DFT results

Formula; Symmetry; System; Functional; Result
AlB2-type TiB2; P6/mmm; La substituting for Ti, 1 in 8; r²SCAN-L; density of states within about 0.4 eV of the Fermi energy 0.175 states/eV per atom
Mg2HfZr3N6; C2/m; -; GGA-PBEsol; volume per atom 11 Å³/atom